Within r2SCAN meta-GGA, monoclinic PtZrSSe3 in Pm, no. 6 (remark: doubtful: it includes the strain energy of another functional's geometry) is found to have a formation energy of -0.96 eV per atom.